Simulation summary

crystal, space group, system, theory, remark, result
intermediate for Si-O bond breaking in SiO2 wet etching by aqueous F⁻ (cluster model Si(OSiH3)(OH)2-OSiH3), -, "no further explicit waters, etchant at 1 mol/L, associative path; at this point: adduct", ωB97M-V/SMD//B3LYP-D4, -, WBI of the Si–O bond to the leaving group 0.63; q_IAO(central Si) 1.90 e; partial charge on the leaving oxygen from intrinsic atomic orbital analysis -1.02 e; new-bond Si–F Wiberg index 0.46
alpha-alumina, -, "mercury-for-aluminum substitution (Hg(Al)), charge 0, spin 1/2, about C1 symmetry, nucleus: Al with 6 O at 1.84 to 1.97 Å, 1.89 Å from the atom with the most spin", DD-PBE0 on HSE06 geometries, the isotropic part lacks core polarization, isotropic ²⁷Al HFCC -7.54 MHz; ²⁷Al anisotropic hyperfine constant b (A∥ = a + 2b) 0.36 MHz
wurtzite beryllium oxide, P6_3mc, "vacancy–hydrogen defect pair (V(O)–H(i)), charge -1, Cs symmetry, local vibrational mode: the highest of 3", PBEsol at r²SCAN's lattice, -, harmonic wavenumber 2306 cm⁻¹
HZO, Pc, "aluminum–hydrogen defect pair (Al(Zr)–H(i)), polar orthorhombic phase, Hf and Zr in alternate (001) planes, charge -1, spin 1/2, about C1 symmetry, nucleus: Hf with 7 O at 2.06 to 2.24 Å, 3.45 Å from the atom with the most spin", PBEsol on HSE06 geometries, hardly checked against measurements for such a metal; this charge is never the stable one; the isotropic part lacks core polarization, ¹⁷⁷Hf isotropic hyperfine parameter a_iso 30.1 MHz; ¹⁷⁷Hf dipolar HFC A_dip (A∥ = A_iso + 2A_dip) -0.87 MHz
cubic gallium arsenide, -, "gallium–tellurium defect pair (Ga(As)–Te(As)), charge 0, spin 1/2, about Cs symmetry, nucleus: Ga with 3 As at 2.45 to 2.47 Å and 1 Ga at 2.56 Å, 2.56 Å from the atom with the most spin", PBEsol on HSE06 geometries, the isotropic part lacks core polarization, A_iso(⁶⁹Ga) 371 MHz; dipolar hyperfine coupling T(⁶⁹Ga) (A∥ = A_iso + 2T) 50.3 MHz
wurtzite ZnO, P63mc, "vacancy of Zn next to interstitial H, net spin 2 μB at charge +1 and 1 μB at charge 0", DD-r²SCAN, "the carrier changes its orbital on the way; from an extrapolated curve; such barriers missed their lab check, and real ones can be far lower", "electron capture barrier Eb (classical, CCD, initial charge state q = +1) 0.62 eV; height of the crossing point above the initial-state minimum in the configuration coordinate diagram, hole capture at q = 0 0.00 eV"
"praseodymium-doped HfO2 in the polar Pca2_1 phase, Pr on 18.8% of cation sites with compensating V_O on 4.69% of O sites", -, "fully relaxed, single Hf26Pr6O61 SQS", HSE06, not checked against measurements; the polar phase is strongly distorted, K_VRH 196 GPa; shear modulus G (VRH) 90 GPa
OH-terminated m-ZrO2(-111) (4.5 bridging OH nm⁻²), -, "C atom (bonded to H, O and 2 C) of intact adsorbed AlMe2(OiPr), adsorbed at an areal density of 0.75/nm²", PBEsol ΔSCF on r²SCAN+rVV10 geometries, not checked against measurements; a bond of the surface opens, "ΔBE(C 1s) vs. C bonded to H, O and 2 C in AlMe2(OiPr)(g) -0.96 eV"
non-crystalline Na2Si2O5, -, "reaction Na-O + H2 → Na-H + H-O of one molecule with one Na-O bond, attack at Na in 5-fold O coordination, breaking a typical 2.24 Å bond to O, which has 1 Si and 3 Na nearest neighbors and bond angles of 86°, 116° and 120° with that bond", PBE0-D3(BJ) on r²SCAN+rVV10 geometries, "barely checked against measurements; a learned potential made the glass; other bonds change too; probably about 0.2 eV too low, to judge by coupled cluster on molecules; the search is unsure in glasses with a metal; the attacked bond doesn't fully break; includes a lasting rearrangement of the glass", transition-state energy relative to the gas-phase molecule and pristine glass 1.59 eV
rhombohedral barium titanate, R3m, palladium-for-barium substitution (Pd(Ba)), HSE06, -, nearest-neighbor Pd-O distance (charge state -1) 2.18 Å; off-centre displacement of the Pd atom at charge -1 0.55 Å; nearest-neighbor Pd-O distance (charge state -2) 2.63 Å; off-centre displacement of the Pd atom at charge -2 0.44 Å
one Pb atom on free-standing monolayer 1T-HfS2 with one S vacancy in the upper face, -, where it lands from below, r²SCAN+rVV10, the spin state depends on the k-mesh, atomic moment of lead by Hirshfeld analysis 0.00 μ_B; net spin moment 0.0 μ_B
uncovered Cu(111) surface, -, "reaction Cl* + AlMe2* → AlMe2Cl (ligand's removal by a reducing agent's fragment; following AlMe2Cl → AlMe2* + Cl*; the grafted Al is bonded to three Cu of the surface), surface supercell of 0.88 nm²", rev-vdW-DF2//r²SCAN+rVV10, not checked against measurements; no saddle was found, overall energy barrier including desorption (largest rise from any state to a later one) 0.97 eV
adsorbate-free MgO(100), -, "reaction Mg(SCH3)* + CH3SH(g) → Mg(SCH3)2* + H* (on O) at a top Mg atom (originally bonded to 5 O), cell area 1.41 nm²", HSE06-D3(BJ)//r²SCAN+rVV10, not checked against measurements; a state may be metastable, ΔE_rxn for the ligand-uptake step -0.41 eV
wurtzite aluminum nitride, P6_3mc, "hafnium–vacancy defect pair (Hf(Al)–V(N)), charge -1, spin 1/2, about C1 symmetry, nucleus: Al with 4 N at 1.87 to 1.90 Å, 3.32 Å from the atom with the most spin", HSE06, the isotropic part lacks core polarization, isotropic ²⁷Al HFCC 8.96 MHz; ²⁷Al anisotropic hyperfine constant b (A∥ = a + 2b) 0.66 MHz
Mg_5 cluster on bare TiSi2(001) with the C54 (Strukturbericht) structure, -, minimum-energy surface-parallel geometry, r²SCAN+rVV10, "the thin slab distorts; the surface is metastable, as it has a lower form", "d_min(Mg-Mg) in the cluster 2.86 Å; closest contact with a surface Si atom 2.60 Å; net Hirshfeld spin moment of the cluster 0.0 μ_B; E_adh, frozen free-cluster reference (positive = bound) 7.46 eV"
gas-phase dissociation Cu(dmae)2⁻ (rearranged) → Cu(dmae) + dmae⁻, -, dmae: 2-dimethylaminoethoxo, ωB97M-V//ωB97X-D3(BJ), not checked against measurements, E_diss at 0 K 2.83 eV
(2×1)-reconstructed Si0.5Ge0.5(100) surface with each dimer atom capped by a single H, -, "band of the antisymmetric deformation of CH3 bonded to C (mixed with the scissor of CH2 bonded to C and N; antisymmetric deformation of CH3 bonded to N; 8 modes per cell) at the reacting site after the step Si-H* + Hf(NEtMe)4 → Si-Hf(NEtMe)3* + HNEtMe, simulation cell of 1.2 nm²", rev-vdW-DF2, not checked against measurements; one random arrangement of the alloy; the product may have lower forms, infrared band strength per cell for out-of-plane polarisation 10 km/mol
C-site O complexed with H in the vicinity of the interface between SiO2 and basal-plane 4H-SiC, -, "4.2 Å deep in 4H-SiC, interface 1, Si-face (0001) 4H-SiC/SiO2", HSE06, one site in one model; not checked against measurements, "binding energy of H (positive for bound) referenced to the H interstitial 7.0 Å deep in 4H-SiC, EF at the valence-band maximum of 4H-SiC -0.75 eV; ΔEb (positive if bound) with respect to H_i 7.0 Å deep in the 4H-SiC, EF at midgap(4H-SiC) 2.05 eV; binding energy of H (positive for bound) referenced to the H interstitial 7.0 Å deep in 4H-SiC, EF at the conduction-band minimum of 4H-SiC 0.81 eV"
reactant complex of the gas-phase protolysis TaH3Cp2 + HI → TaH3CpI + CpH, -, multiplicity = 1, PBE0-D3(BJ)//ωB97X-D3(BJ), not checked against measurements, H − H(separated reactants) at 298 K -35.7 kJ mol⁻¹
amorphous SiO2 with 4.1 OH per nm², -, "reaction O-H* + O-Cu(acac)* → (O)2Cu* + Hacac (later ligand exchange; following O-H* + Cu(acac)2 → O-Cu(acac)* + Hacac; the grafted Cu is bonded to one O and one OH of the surface), 1.45 nm² cell", ωB97M-V//r²SCAN+rVV10, not checked against measurements; may be largely strain; one patch of a glass that a learned potential made, reaction energy ΔEr to the isolated products 1.88 eV; surface reaction energy excluding product desorption 0.84 eV; E_des of the gaseous product 1.04 eV
the reaction CH3CH2I* → CH3CHI* + H* on Mo(110) precovered with 5.3 Br per nm², -, 1.12 nm² cell, r²SCAN+rVV10//rev-vdW-DF2, "the same calculation in rev-vdW-DF2 missed its lab check on clean surfaces' barriers; the layer rearranges into a higher form than its reference, and a lower one may exist; the path may rise further; only an estimate, as no saddle converged; further bonds break past the saddle; the top lies below the separated reactants or products", forward activation barrier from the adsorbed reactant 0.38 eV
antipolar Pbca phase of Hf0.5Zr0.5O2 with uncompensated oxygen vacancies at 1.56% of the oxygen sites, -, "lattice-matched to the polar phase's (001) plane under 0% biaxial strain, own minimum-energy orientation, cation disorder from a single Hf16Zr16O63 SQS", r²SCAN+rVV10, not checked against measurements, shortest pseudocubic lattice parameter 5.013 Å; middle pseudocubic lattice parameter 5.040 Å; largest pseudocubic lattice parameter 5.249 Å
ZrSiO4, I41/amd, "Y on Zr's site, charge 0, spin 1/2, about C1 symmetry, nucleus: O with 1 Si at 1.66 Å and 2 Zr at 2.13 to 2.83 Å, with the most spin", DD-PBE0 on HSE06 geometries, the defect's images may have set the spin's place, isotropic part of the ¹⁷O hyperfine tensor -55.2 MHz; ¹⁷O dipolar hyperfine coupling T (A∥ = a_iso + 2T) -91.6 MHz; ¹⁷O quadrupole coupling constant -9.71 MHz; atomic spin population (Voronoi partitioning) 0.568 electrons
"sphalerite-type Al0.67Sc0.33N with Ca and Si occupying 8.33% and 8.33% of the cation sublattice, respectively", -, "fully relaxed, single Al24Sc16Si4Ca4N48 SQS", r²SCAN+rVV10, not checked against measurements, "energy difference from the wurtzite phase, E − E_wurtzite 88.6 meV per formula unit"